{"compound": "TiN", "space_group": "Fm-3m", "system": "in compression along [110], other stresses relaxed", "method": "r2SCAN meta-GGA", "remark": "past the first instability in r2SCAN", "shortest Ti–N bond length at peak stress among bonds present in the unstrained crystal [angstrom]": 2.07, "maximum Ti–N bond length at peak stress (bonds as defined in the unstrained crystal) [angstrom]": 2.15}